Calculated properties

- rock-salt MgO, B–Na defect pair (BMg–NaMg), charge +1, spin 1/2, about C1 symmetry, nucleus: Mg with 6 O at 2.02 to 2.15 Å, 2.02 Å from the atom with the most spin: HSE06 site spin magnetisation (Voronoi-cell integration) -0.005 electrons, atomic s spin population ρ_s (PAW sphere) -0.002 electrons, integrated p spin density inside the atomic PAW sphere -0.001 electrons
- diamond cubic Si (Fd-3m), Au on Si's site next to interstitial Mn, charge -1, spin 5/2, about C3v symmetry, nucleus: Si with 4 Si at 2.32 to 2.36 Å, 4.82 Å from the atom with the most spin, mean of 3 alike: HSE06 (remark: sensitive to the k-mesh) site spin magnetisation (Voronoi-cell integration) 0.033 electrons, atomic s spin population ρ_s (PAW sphere) 0.005 electrons, integrated p spin density inside the atomic PAW sphere 0.012 electrons, atomic d spin population ρ_d (PAW sphere) 0.001 electrons
- zinc-blende GaAs (F-43m), Si–Zn defect pair (SiAs–ZnGa), charge -1, spin 1/2, about C3v symmetry, nucleus: Si with 3 Ga at 2.38 Å and 1 Zn at 2.55 Å, part of the defect and with the most spin: PBEsol on HSE06 geometries site spin magnetisation (Voronoi-cell integration) 0.265 electrons
- 3C-SiC, Ag-for-Si substitution (AgSi), 3C polytype, charge +1, spin 1, about C3v symmetry, nucleus: C with 4 Si at 1.89 Å, 2.92 Å from the atom with the most spin, mean of 3 alike: r2SCAN on HSE06 geometries site spin magnetisation (Voronoi-cell integration) 0.029 electrons
- hexagonal La2O3 (P-3m1), Ge–N defect pair (GeLa–NO), charge +1, spin 1/2, on the O site with 4 La at a mean 2.39 Å, about C1 symmetry, nucleus: La with 7 O at 2.40 to 2.75 Å, 4.98 Å from the atom with the most spin: PBEsol on HSE06 geometries (remark: this charge is never the stable one) site spin magnetisation (Voronoi-cell integration) 0.011 electrons
- rutile SnO2 (P42/mnm), In on Sn's site next to In on Sn's site, charge +1, spin 3/2, about C1 symmetry, nucleus: Sn with 6 O at 2.00 to 2.13 Å, 2.13 Å from the atom with the most spin: HSE06 (remark: a lower, rearranged state exists; a state with opposed spins is lower; the ground state is unsure) site spin magnetisation (Voronoi-cell integration) -0.007 electrons, atomic s spin population ρ_s (PAW sphere) -0.004 electrons, integrated p spin density inside the atomic PAW sphere -0.007 electrons, atomic d spin population ρ_d (PAW sphere) -0.003 electrons, f-projected spin magnetization within the atom's PAW sphere 0.001 electrons
- beta-Si3N4 (P63/m), Ir on Si's site, charge -1, spin 1, about Cs symmetry, nucleus: Si with 4 N at 1.66 to 1.75 Å, 3.06 Å from the atom with the most spin, mean of 2 alike: HSE06 (remark: the ground state is unsure) site spin magnetisation (Voronoi-cell integration) 0.017 electrons, atomic s spin population ρ_s (PAW sphere) 0.003 electrons, integrated p spin density inside the atomic PAW sphere 0.004 electrons, atomic d spin population ρ_d (PAW sphere) 0.006 electrons
- HfZrO4 (Pc), W on Hf's site next to a vacancy of O, polar orthorhombic phase, Hf and Zr in alternate (001) planes, charge 0, spin 1, on the O site with 2 Hf and 2 Zr at a mean 2.19 Å, about C1 symmetry, nucleus: Hf with 6 O at 2.01 to 2.22 Å, 3.52 Å from the atom with the most spin: HSE06 site spin magnetisation (Voronoi-cell integration) -0.021 electrons, integrated p spin density inside the atomic PAW sphere -0.001 electrons, atomic d spin population ρ_d (PAW sphere) -0.006 electrons